{"formula": "Ru(CH2CHCH2)2(cod) adsorbed on Ru(0001) precovered with 7.5 CO per nm²", "case": "1.59 nm² cell, cod: 1,5-cyclooctadiene", "xc": "r2SCAN+rVV10//rev-vdW-DF2", "remark": "the same calculation in rev-vdW-DF2 missed its lab check on clean surfaces", "Ead (negative = bound) [eV]": -2.09}
{"formula": "CH3CH(CH3)NH2 adsorbed on Co/Si-terminated CoSi2(110)", "xc": "optB88-vdW//rev-vdW-DF2", "remark": "the same calculation in rev-vdW-DF2 missed its lab check", "Ead (negative = bound) [eV]": -1.35, "formation energy relative to CH₄(g), NH₃(g) and H₂(g) [eV]": 0.73}
{"formula": "H₂O on (CH₃)₃CN-precovered Mo(110) (2.9 (CH₃)₃CN/nm²)", "case": "surface cell area 1.75 nm²", "xc": "optB88-vdW//rev-vdW-DF2", "remark": "the same calculation in rev-vdW-DF2 missed its lab check on clean surfaces", "Ead (negative = bound) [eV]": -0.53}
{"formula": "adsorbed NO on Ir(100)", "xc": "r2SCAN+rVV10//rev-vdW-DF2", "remark": "the same calculation in rev-vdW-DF2 missed its lab check", "Ead (negative = bound) [eV]": -2.65, "formation energy relative to NH₃(g), H₂O(g) and H₂(g) [eV]": 1.81}
{"formula": "Rh(acac)(CO)2 adsorbed on Rh(111) precovered with 7.6 CO per nm²", "case": "1.57 nm² cell, acac: acetylacetonate", "xc": "rev-vdW-DF2", "remark": "this method missed its lab check on clean surfaces", "Ead (negative = bound) [eV]": -2.38, "ΔΔE_ads vs. clean surface (positive = weaker binding) [eV]": 0.89}
{"formula": "aniline adsorbed on GaN(10-10), with one F on each top Ga and one H on each top N", "case": "molecularly adsorbed at 1.01 per nm²", "xc": "RPBE-D3//r2SCAN+rVV10", "remark": "not checked against measurements", "energy of adsorption, negative when adsorption is favorable [eV]": -0.82}
{"formula": "aniline adsorbed on hydroxylated α-Al2O3(0001), with 5.1 terminal OH and 5.1 bridging OH per nm²", "case": "molecularly adsorbed at 0.73 per nm²", "xc": "rev-vdW-DF2//r2SCAN+rVV10", "remark": "not checked against measurements; at best metastable, as a reacted form is lower in r2SCAN+rVV10; a bond of the surface opens", "energy of adsorption, negative when adsorption is favorable [eV]": -1.04}
{"formula": "atomic Cl adsorbate on Si-terminated t-WSi₂(112) with 12.1 preadsorbed Si/nm²", "case": "surface cell area 1.24 nm²", "xc": "r2SCAN+rVV10//rev-vdW-DF2", "remark": "the same calculation in rev-vdW-DF2 missed its lab check on clean surfaces; the surface itself rearranges", "Ead (negative = bound) [eV]": -3.51, "ΔΔE_ads vs. clean surface (positive = weaker binding) [eV]": 0.42}